compound  space group  case  method  result
SnGe2Si4  P1  As substituting for Sn (next to 1 Ge, 1 Si and 2 Sn), 1 in 4  MACE-MPA-0 (machine-learned potential)  substitution energy -0.5 eV
Hf4SnSe10  C2/m  V_Se× (site 2 of 5), 30-atom supercell, referenced to the pure elements  rVV10  formation energy 1.9 eV